Computed values

a free-standing (101) film of 8 cation layers cut from polar orthorhombic (Pca21) HfO2, polar axis c, with 1 NH3 taken up on each face per 36 Å² cell
functional: r2SCAN+rVV10
remark: not checked against measurements; it may have no barrier to the lower form; only metastable
separation of cation layers 1 and 2 (layer 1 at the face with positive polarization charge): 1.487 Å
separation of cation layers 2 and 3 (layer 1 at the face with positive polarization charge): 1.935 Å
separation of cation layers 3 and 4 (layer 1 at the face with positive polarization charge): 1.798 Å
separation of cation layers 4 and 5 (layer 1 at the face with positive polarization charge): 1.859 Å
separation of cation layers 5 and 6 (layer 1 at the face with positive polarization charge): 1.830 Å
separation of cation layers 6 and 7 (layer 1 at the face with positive polarization charge): 1.915 Å

antipolar orthorhombic (Pbca) ZrO2 with Y on 6.25% of the cation sites and compensating vacancies on 1.56% of the O sites, with the dopants filling adjacent cation planes in turn, normal to the polar phase's c axis, no external stress, supercell composition Zr₃₀Y₂O₆₃
functional: r2SCAN+rVV10
shortest edge length of the pseudo-cubic unit cell: 5.050 Å
intermediate pseudo-cubic cell parameter: 5.110 Å
pseudocubic long-axis length: 5.268 Å

Si(100)-2×1 surface saturated with H–Si–Si–OH dimers, all oriented the same way within a row, C atom (in a molecule with no bond to the surface; bonded to H and 2 C; one of 5 alike) of intact adsorbed aniline, areal coverage of 0.85 per square nanometer
functional: r2SCAN ΔSCF on r2SCAN+rVV10 geometries
BE(C 1s) relative to E_vac of the surface prior to adsorption (single-line experimental calibration): 289.21 eV

bixbyite In2O3 [Ia-3], interstitial N, charge +1, C1 symmetry, local vibrational mode: the only one, mainly a stretch of O-N
functional: r²SCAN
remark: its lab check passed, but had no case like this
Δω_harm (¹⁴N → ¹⁵N at the defect N): -26.0 cm⁻¹
¹⁶O → ¹⁸O isotope shift of the harmonic frequency for an O atom 1.25 Å from the defect N atom: -38.4 cm⁻¹

NH₂/NH-terminated amorphous Si₃N₄ (4.3 NH₂/nm², 4.3 NH/nm²), RuO4 adsorbed on a full inhibitor layer of acetylacetone (enol) (bound by Hacac + NH2* → C5H7O2* + NH3; 3.4 per nm²), less one molecule per cell,, supercell area 1.16 nm², p_gas = 10 Pa
functional: transition-state theory on HSE06-D3(BJ)//r2SCAN+rVV10
remark: not checked against measurements; one patch of a glass that a learned potential made; the slab has a lower form; with estimated vibrations
common logarithm of the fraction of sites occupied by the intact molecule at equilibrium at 250 °C, disregarding reactions: -7.5

reaction NH* + O* → OH* + N* on Si-terminated hexagonal MoSi2(10-11)
functional: RPBE//rev-vdW-DF2
remark: not checked against measurements
energy of reaction with all species adsorbed separately: 0.90 eV

H at an interstitial site in amorphous In-Ga-Zn oxide (In:Ga:Zn = 3:2:1 at. ratio), averaged across samples, E_F at the CBM, relative to half the H₂ energy
functional: HISS
remark: a learned potential made the glass; not checked against measurements
min. E_f over sites (charge state +1): -0.87 eV
formation energy E_f at the most favorable site for charge -1, with the -1 state restricted to the hydride: 0.36 eV

a-Ga-Zn-O (cation ratio Ga:Zn = 2:1), O atom (neighbours Ga at 1.84 Å (which has 4 O), Ga at 1.86 Å (3 O), Zn at 1.95 Å (4 O); 3.28 Å from the defect) at an O vacancy (charge +1; the missing O was bonded to 2 Ga and 1 Zn; nearest metals Ga at 1.9 Å, Zn at 2.0 Å, Ga at 2.2 Å, Ga at 3.2 Å and Ga at 3.5 Å)
functional: r²SCAN
remark: a learned potential made the glass; this form is never the stable one in HSE06
s-projected atomic spin population (PAW sphere): 0.005 electrons
p-orbital spin population in the atom's PAW sphere: 0.042 electrons

Mg-doped wurtzite Al₀.₇₅Sc₀.₂₅N with 12.5% cation substitution and compensating N vacancies on 4.17% of N sites, zero stress, one Al₃₀Sc₁₂Mg₆N₄₆ special quasirandom structure (SQS)
functional: HSE
open-circuit longitudinal sound velocity along the c axis: 8.63 km s⁻¹

gas-phase reaction Ga(EtCp) → Ga + EtCp
functional: a collision-limit estimate on ωB97M(2)//PBE0-D3(BJ)
remark: not checked against measurements
upper bound on log10(k∞/s⁻¹) at 200 °C: -22.1
upper bound on log10(k∞/s⁻¹) at 300 °C: -15.3
upper bound on log10(k∞/s⁻¹) at 400 °C: -10.5

interstitial N₂ molecule in a-InGaO with In:Ga = 1:5, site beside a cavity, molecular N₂ when q = 0, no metal–N bond at either end, n-type limit with E_F at the CBM, vs. N₂ gas
functional: DD-PBE0
remark: a learned potential made the glass; not checked against measurements; without dispersion; one site in one model
E_f (q = 0): 0.83 eV

amorphous SiO2 between W(110) electrodes with 1.8 more O per nm², Si atom (bonded to 4 O at 1.60 to 1.62 Å; 4.6 Å into the amorphous SiO2 from the electrode's outer plane) in a stack
functional: PBEsol ΔSCF on r2SCAN geometries
remark: atoms' shifts narrowly missed their lab check; one small model of the interface; the stack has a lower, rebuilt form; the shift's zero is unsure by a few tenths of an eV; the frozen core made Si's shifts 12% too large in test molecules
silicon 2p binding energy minus its average over the amorphous SiO₂ region 3 to 5.5 Å away from the metal: 0.10 eV
Si 2p ΔBE (initial state only, vs. the a-SiO₂ average taken 3–5.5 Å from the metal): -0.15 eV
final-state (relaxation) component of the Si 2p chemical shift referenced to the mean peak position in amorphous SiO₂ at 3 to 5.5 Å from the metal: 0.25 eV

a shorted capacitor of polar (Pca21) Hf0.5Zr0.5O2 (111) between Ru(0001) electrodes, 6 cation planes thick, ordered alloy, hcp Ru strained to fit the film, abrupt single-domain model, polarization counted from cubic fluorite, with 1/2 O added and 1/2 H added for each outermost cation at its top interface, at the bottom electrode
functional: RPBE on r2SCAN+rVV10 geometries
remark: the same calculation in r2SCAN+rVV10 missed its lab check; includes any change in the interface's bonding
switching-induced shift of the electron injection barrier (P away from minus toward the electrode): -0.08 eV

In(NMe2)3 adsorbed on hydroxylated α-Al2O3(0001), with 15.3 bridging OH per nm², molecular adsorption, coverage 0.73 nm⁻²
functional: r2SCAN+rVV10
remark: not checked against measurements; counts from the monomer, though the vapour can be largely dimers
adsorption energy, defined as E(adsorbate/surface) − E(surface) − E(free adsorbate): -2.33 eV

Al(111) with a terrace F coverage of 0.9 nm⁻², etch step *Al + *F → AlF(g) (the Al is an adatom, and takes F from the terrace), 1.10 nm² slab cell
functional: transition-state theory on r2SCAN+rVV10
remark: not checked against measurements; a higher saddle may lie on the way; the products lie above the transition state
base-10 logarithm of the rate constant over the barrier, in s⁻¹, at 25 °C: 11.6
base-10 logarithm of the rate constant over the barrier, in s⁻¹, at 250 °C: 11.9
base-10 logarithm of the rate constant over the barrier, in s⁻¹, at 600 °C: 12.1

gaseous HfF(OH)3, name: fluorotrihydroxohafnium
functional: ωB97M-V//ωB97X-D3(BJ)
O 2p contribution to the hole orbital after ionisation without geometry relaxation: 99 %
root-mean-square orbital radius r_rms of the electron removed by vertical ionization: 2.0 Å

amorphous SiO₂ surface bearing 4.1 OH groups per nm², reaction O-[C4H12NSi]* + HfCpCl3 → O-Hf(C5H5)Cl2* + [C4H12NSi]Cl (HfCpCl3 = trichloro(cyclopentadienyl)hafnium) at a full inhibitor layer of bis(dimethylamino)dimethylsilane (bound by SiMe2(NMe2)2 + H* → SiC4H12N* + C2H7N; 2.1 per nm²), less one molecule per cell,, in-plane cell area 1.45 nm²
functional: ωB97M-V//r2SCAN+rVV10
remark: not checked against measurements; one patch of a glass that a learned potential made; the reference layer relaxed to a lower form; the slab has a lower form
transition-state energy relative to the separated reactants: 0.81 eV
E_a from the adsorbed state: 1.61 eV
E(adsorbed products) − E(separated reactants): -0.11 eV
net reaction energy with reactants and products at infinite separation: 0.23 eV

fcc Rh(111) / 1 atomic plane of bcc Mo(110) / fcc Rh(111) junction, bottom/middle/top, surface cell ratio 6:5:6, ε_max = 3%, in-plane rotation of close-packed rows between adjacent crystals 19° (lower interface), 19° (upper interface), twin-related leads
functional: GGA-PBEsol
remark: the same calculation in r2SCAN missed its lab check; an idealized interface; a layer is distorted or partly rebuilt
Dupré work of adhesion of the Mo/upper Rh interface: 5.96 J m-2

SiMe4 adsorbed on TiN(111), with a full layer of NH in the places of the next N, molecular adsorption, coverage 1.08 nm⁻²
functional: r2SCAN+rVV10
remark: an idealized termination
deformation energy of the surface: 0.01 eV
adsorbate deformation energy: 0.00 eV
interaction energy between the deformed adsorbate and the deformed surface: -0.46 eV
nonlocal dispersion contribution to the adsorption energy: -0.34 eV

gas-phase reaction BH2(NiPr2) → BH3 + iPrN=CMe2
functional: CCSD(T)//PBE0-D3(BJ)
remark: not checked against measurements; the saddle lies below the separated products
single-step barrier height in enthalpy at 298 K: 193.3 kJ mol⁻¹

isolated neutral Ge–In diatomic system, lowest-energy electronic solution found
functional: scalar-relativistic r2SCAN
energy spacing of the two most stable electronic configurations identified at an interatomic distance of 0.35 Å: 0.77 eV
energy spacing of the two most stable electronic configurations identified at an interatomic distance of 1 Å: 0.28 eV
energy spacing of the two most stable electronic configurations identified at an interatomic distance of 1.1 Å: 0.39 eV
energy spacing of the two most stable electronic configurations identified at an interatomic distance of 1.2 Å: 0.86 eV
energy spacing of the two most stable electronic configurations identified at an interatomic distance of 1.8 Å: 0.65 eV
energy spacing of the two most stable electronic configurations identified at an interatomic distance of 2 Å: 0.03 eV

short-circuited Ni(111)/wurtzite AlN(0001)/Ni(111) capacitor, 8 cation layers, fcc nickel pseudomorphic to the film, single ferroelectric domain, abrupt junctions
functional: r2SCAN+rVV10
remark: the same calculation in HSE06 missed its lab check
electron Schottky barrier height with polarization pointing away from the interface: 2.94 eV
E_C − E_F at the interface that the polarisation points towards: 3.17 eV
φ_Bp at the interface where P points from the electrode into the film: 1.99 eV
hole injection barrier at the electrode to which the polarization points: 1.76 eV

Si2Cl6 adsorbed on Si-terminated NbSi2(10-12) precovered with 3.9 CH3O per nm², 1.53 nm² cell
functional: rev-vdW-DF2
remark: the surface itself rearranges; the layer rearranges into a higher form than its reference, and a lower one may exist; an adsorbed state may be short-lived
q_Bader(ads): -1.10 e
ΔWF on adsorption: 1.18 eV
highest harmonic vibrational frequency of the adsorbate: 551 cm⁻¹

(100) surface of HfF₄, reaction Hf(CH3)3* + F* + CH4(g) → Hf(CH3)4* + HF(g) at a top Hf atom (originally bonded to 6 F), 1.52 nm² slab cell
functional: HSE06-D3(BJ)//r2SCAN+rVV10
remark: not checked against measurements
ΔE of ligand uptake: 2.91 eV

splitting of surface-bound NO into adsorbed nitrogen and oxygen atoms on Ru(101̄5)
functional: optB88-vdW//rev-vdW-DF2
remark: the same calculation in rev-vdW-DF2 missed its lab check
transition-state energy relative to the adsorbed reactant: 0.03 eV

gas-phase dissociation SiCpH2 → SiH2 + Cp
functional: CCSD(T)//ωB97X-D3(BJ)
remark: not checked against measurements
BDE(0 K): 2.05 eV

a-Ga-Zn-O (cation ratio Ga:Zn = 1:2), Zn atom (bonded to 4 O; 3.60 Å from the defect) at an O vacancy holding one H (charge -1; as H on metal; the missing O was bonded to 1 Ga and 3 Zn; nearest metals Zn at 1.5 Å, Zn at 1.6 Å, Zn at 1.8 Å, Zn at 2.0 Å and Zn at 3.3 Å)
functional: r²SCAN
remark: not checked against measurements; a learned potential made the glass; metals trap two of the electrons, and in HSE06 such forms are almost never as stable as charge +1; without the cell's charged background, about 0.2 eV higher per unit of positive charge; with the core hole its sign may differ
initial-state chemical shift of the Zn 1s binding energy from its mean in the defect-free film: 0.24 eV
defect-induced initial-state shift in the Zn 1s binding energy of the same atom: 0.10 eV

Si(OEt)4 adsorbed on bare InP(110), molecular adsorption, coverage 0.68 nm⁻²
functional: RPBE-D3//r2SCAN+rVV10
remark: the same calculation in r2SCAN+rVV10 missed its lab check
adsorption energy, defined as E(adsorbate/surface) − E(surface) − E(free adsorbate): -1.01 eV

Cu₃Au [#221], coherent twin boundary on (111), 2% biaxial compressive strain in the plane
functional: LDA on r2SCAN geometries
remark: not checked against measurements
fault energy per unit area: 23.0 mJ/m²

loss of one H atom from adsorbed CH₃N(CH₂)CH₂CHN(C)CH₃ to the Al/Co-terminated CoAl(110) surface, leaving CH₃N(C)CHCH₂N(CH₂)CH₂* and H*
functional: rev-vdW-DF2
remark: not checked against measurements
energy of reaction with all species adsorbed separately: -0.25 eV

AlN(0001) with a full mixed monolayer on the first-layer Al atoms (75% NH₂, 25% NH₃), band of the wag of NH2 bonded to Al (mixed with the torsion of NH2 bonded to Al; motion of the slab's own bonds; the 3rd highest in wavenumber of 3 such; 6 modes per cell), 1.0 nm² per periodic cell
functional: r2SCAN+rVV10
remark: the slab has an unscreened polarization field
ν̃_harm of the band's lowest-wavenumber component: 560 cm⁻¹
ν̃_harm of the band's highest-wavenumber component: 630 cm⁻¹

Co on the Ru site at the Σ3 (112)[11̄0] symmetric tilt grain boundary of CsCl-type RuAl, number of solute atoms per unit GB area = 1.15 nm⁻²
functional: PBEsol + Landauer transport
remark: the same calculation in r2SCAN missed its lab check on pure metals' clean boundaries; the functionals differ widely on the added resistance; what a magnetic solute adds depends strongly on the functional; the functionals differ on the solute's moment; may not be converged
increase in resistance-area product over the clean boundary: 0.060 fΩ m²
area-specific resistance: 0.683 fΩ m²
mean electron reflectance: 48.2 %
ballistic Landauer conductance per unit area: 0.7068 ×10¹⁵ S/m²